When Zr2Mn3P3 (Ama2) is calculated with GGA-PBE, the total magnetic moment per atom is 0.00 μ_B/atom.
We ran LDA on NaZnAs (sodium zinc arsenide) (P4/nmm) ((001) in-plane biaxial strain of +0.75%) and found that its lowest optical phonon frequency at Γ (imaginary shown as negative) is 69.71 cm⁻¹.